Simulation summary

near-interface Ge dangling bond (back bonds: 2 Ge, 1 O) in HfO2 on Ge(001), 0.4 Å into the Ge from interface 2, the lower (001) face of Ge against HfO2, total charge -1, reaction: Ge-H + H in a bond of the channel → bare Ge + H2
functional: r2SCAN meta-GGA
remark: one path at one site in one model; the bonds that change differ from those named; may include a change elsewhere in the stack; an end point may not be fully relaxed; not checked against measurements
energy of the transition state relative to the neutral dangling bond alone, H2 in the gas and an electron at the conduction edge of Ge: 1.29 eV